Simulation summary

| compound | symmetry | system | theory | remark | result | experiment |
|---|---|---|---|---|---|---|
| CsAuF6 | R-3m | (11-20) surface, 8.1 Å film | GGA-PBEsol | - | ionisation energy 8.78 eV | - |
| C6NH6Br3 | P2_1/m | neutral H vacancy (V_H) (site 3 of 5), 32 atoms per supercell | HSE06@PBE | - | calculated widest gap in the density of states around E_F 2.830 eV; calculated E_gap (HOMO-LUMO) 2.830 eV; cell spin magnetic moment 1 μB; maximum site-projected spin moment 0.303 μB | - |
| AgP2VS6 | - | Mg dopant on a P site (Mg_P) in a sheet, 1/4 substitution | r2SCAN meta-GGA | not the ground state; doubtful | ionisation energy 6.20 eV | - |
| HfPd6Zn5 (010) | Cmmm | 6.0 Å slab | HSE12 | - | D(E) averaged from about 0.2 eV below to about 0.2 eV above E_F 0.477 states/eV per atom | - |
| BaSrLaTaO6 | Cm | - | r2SCAN meta-GGA | - | CBM effective mass 0.90 m_0 | - |
| CrB-type YGe (110) | - | 15.8 Å slab | HSE12s+SOC | - | calculated E_g 0.00 eV | bulk YGe (Cmcm): band gap 0 eV (metallic, no gap) |
| CrTi2ZrN4 (11-20) | R3m | 4.6 Å slab | r2SCAN meta-GGA | - | D(E) averaged from about 0.2 eV below to about 0.2 eV above E_F 0.182 states/eV per atom; DOS spin polarization near E_F -35.01 %; maximum site-projected spin moment 3.265 μB | - |
| Nb4AlB | P4/mcc | (101) surface, 3.9 Å film | HSE12 | - | D(E) averaged from about 0.2 eV below to about 0.2 eV above E_F 0.472 states/eV per atom | - |
| Zr2TiNbN4 | P-6m2 | - | GGA-PBEsol | - | bulk modulus 285 GPa | - |
| Nb2FeGa3 | P6_3/mmc | - | HSE06 hybrid DFT | - | D(E) averaged from about 0.4 eV below to about 0.4 eV above E_F 0.296 states/eV per atom; DOS spin polarization near E_F -17.63 %; maximum site-projected spin moment 2.652 μB | - |
| Nb4Cu3 | Cmmm | Co dopant on a Cu site (Co_Cu), 1/12 substitution | r2SCAN meta-GGA | - | lattice parameter a 4.947 Å; b lattice parameter 8.543 Å; unit-cell parameter c 5.012 Å; average bond length at the dopant site (4 nearest neighbors) 2.462 Å; ΔV/V (per-atom volumes) -0.446 % | - |
| Zr2Pt3S5Se5 | P3m1 | neutral Se vacancy (site 5 of 5), 45-atom cell, from the pure elements | SOGGA | doubtful: it includes the strain energy of another functional's geometry | formation enthalpy 2.78 eV | - |